Compound, Symmetry, System, Method, Remark, Isotropic ²⁷Al hyperfine coupling a [MHz], Axial ²⁷Al hyperfine coupling b (A∥ = a + 2b) [MHz]
wurtzite AlN, P63mc, "complex of Al-site Si and Al-site Ca, charge +1, spin 1/2, about C1 symmetry, nucleus: Al with 4 N at 1.86 to 1.90 Å, 1.9 Å from the atom with the most spin, the lower in isotropic coupling's size of 2 such", HSE, the isotropic part lacks core polarization, -27.3, 0.81